First-principles data

Task: estimate the HISS+SOC result for the (010) face of Cs2AgNbS4 in Fddd, orthorhombic (film thickness 10.6 Å).
Answer: calculated VBM–CBM gap 2.81 eV